Calculated properties

| compound | space group | case | method | remark | result |
|---|---|---|---|---|---|
| Ti4MoN5 | C2/m | ε_biax = -1% in the (001) plane | PET-OMAD-S (machine-learned potential) | - | energy relative to the unstrained structure 2.752 meV/atom; mean in-plane stress σ∥ (positive = tensile) -4.731 GPa |
| Fe3Co2 | Fmmm | ε_biax = -2% in the (100) plane | MEAM (force field) | - | energy relative to the unstrained structure 4.888 meV/atom; mean in-plane stress σ∥ (positive = tensile) -3.145 GPa |
| GeSi2N4 | R3m | +2.4% uniaxial strain along [1-100] | GFN1-xTB (tight binding) | - | energy relative to the unstrained structure 6.661 meV/atom; σ (uniaxial, tension positive) 9.253 GPa |
| delafossite CuAlO2 | R-3m | ε_biax = +2.4% in the (0001) plane, all other strains zero | rigid-ion Morse (force field) | - | energy relative to the unstrained structure 13.17 meV/atom; mean in-plane stress σ∥ (positive = tensile) 8.465 GPa |
| rhombohedral Sb | - | +2.4% [0001] uniaxial strain | DFT (PBE) | - | energy relative to the unstrained structure 1.145 meV/atom; σ (uniaxial, tension positive) 0.604 GPa |
| GaAl3AsSb3 | Cm | ε_biax = -1% in the (100) plane | PET-OMAD-S (machine-learned potential) | - | energy relative to the unstrained structure 2.028 meV/atom; mean in-plane stress σ∥ (positive = tensile) -1.195 GPa |
| GeSi3 | Cmcm | +4.5% strain along [001], no Poisson relaxation | DFT (PBEsol) | - | energy relative to the unstrained structure 21.13 meV/atom; σ (uniaxial, tension positive) 6.988 GPa |
| Cd2ZnSeTe2 | P3m1 | ε_biax = +0.75% in the (0001) plane | PET-OMAD-S (machine-learned potential) | - | energy relative to the unstrained structure 0.845 meV/atom; mean in-plane stress σ∥ (positive = tensile) 0.597 GPa |
| HfVO4 | Cmmm | -3% biaxial strain in the (001) plane | DFT (PBEsol) | doubtful | energy relative to the unstrained structure 22.84 meV/atom |
| Ti2TaNi2PdGe3 | Amm2 | ε_biax = +1.5% in the (001) plane, all other strains zero | DFT (PBEsol) | - | energy relative to the unstrained structure 7.826 meV/atom; mean in-plane stress σ∥ (positive = tensile) 5.852 GPa |
| Hf2ZrCN2 | C2 | ε_biax = +1.2% in the (001) plane | SevenNet-0 (machine-learned potential) | - | energy relative to the unstrained structure 4.009 meV/atom; mean in-plane stress σ∥ (positive = tensile) 4.316 GPa |
| wurtzite CdS | P63mc | +1% biaxial strain in the (0001) plane | DFT (PBE) | - | energy relative to the unstrained structure 1.454 meV/atom; mean in-plane stress σ∥ (positive = tensile) 0.884 GPa |
| B1 GdN | - | ε_biax = -4.5% in the (001) plane, all other strains zero | PET-OMat-S (machine-learned potential) | - | energy relative to the unstrained structure 81.90 meV/atom; mean in-plane stress σ∥ (positive = tensile) -21.39 GPa |
| HfO2 | Pbca | +1.6% biaxial strain in the (001) plane | DFT (PBE) | doubtful | energy relative to the unstrained structure 7.658 meV/atom |
| ZrP2 | Pnma | -1.5% uniaxial strain along [010] | DFT (PBEsol) | - | energy relative to the unstrained structure 2.243 meV/atom; σ (uniaxial, tension positive) -2.999 GPa |
| Ge3Si11 | Imm2 | +1.5% uniaxial strain along [100] | SevenNet-0 (machine-learned potential) | - | energy relative to the unstrained structure 1.593 meV/atom; σ (uniaxial, tension positive) 1.618 GPa |
| WRu3O8 | P2/m | +1.5% biaxial strain in the (001) plane | DFT (PBEsol) | - | energy relative to the unstrained structure 3.382 meV/atom; mean in-plane stress σ∥ (positive = tensile) 3.685 GPa |
| TaNbO5 | Pmm2 | -0.5% [001] uniaxial strain | SevenNet-0+D3(BJ) (machine-learned potential) | doubtful | energy relative to the unstrained structure 0.288 meV/atom; σ (uniaxial, tension positive) -1.431 GPa |
| MnFeNi | P3m1 | -0.75% [0001] uniaxial strain | MEAM (force field) | - | energy relative to the unstrained structure 0.424 meV/atom; σ (uniaxial, tension positive) -1.542 GPa |
| Ga3Al4P2As5 | Cm | ε_biax = -2% in the (010) plane | GFN1-xTB (tight binding) | - | energy relative to the unstrained structure 7.017 meV/atom; mean in-plane stress σ∥ (positive = tensile) -2.549 GPa |
| Cu4In3AlO8 | P2/m | -1% [001] uniaxial strain | DFT (PBEsol) | - | energy relative to the unstrained structure 0.950 meV/atom; σ (uniaxial, tension positive) -2.321 GPa |
| GaP | R-3m | ε_biax = +1% in the (11-20) plane | PET-OMAD-S (machine-learned potential) | - | energy relative to the unstrained structure 2.056 meV/atom; mean in-plane stress σ∥ (positive = tensile) 1.591 GPa |
| YScSi2O7 | C2 | ε_biax = +2% in the (001) plane, all other strains zero | CHGNet 0.3.0 (machine-learned potential) | - | energy relative to the unstrained structure 9.129 meV/atom; mean in-plane stress σ∥ (positive = tensile) 5.630 GPa |
| argutite (GeO2) | - | ε_biax = +1% in the (001) plane | AM05 | - | energy relative to the unstrained structure 1.984 meV/atom; mean in-plane stress σ∥ (positive = tensile) 3.144 GPa |